First-principles data

crystal & space group & method & share of sunlight that a flat surface absorbs [%] & plasmonic quality −ε1/ε2 at 450 nm & reflectance at 450 nm [%] & contrast of the reflectance between polarisations at 450 nm [points] \\
\hline
ZrCo3B2 & P6/mmm & r2SCAN & 39 & 0.12 & 52 & 2 \\